Simulation summary

Calculations on the Ti2LiNaO4(010) surface in C2/m, no. 12 (7.3 Å thick) with PBEsol yield an average nearest-neighbor distance of 1.984 Å, a film thickness (nucleus to nucleus) of 6.472 Å and a shortest interatomic distance of 1.872 Å.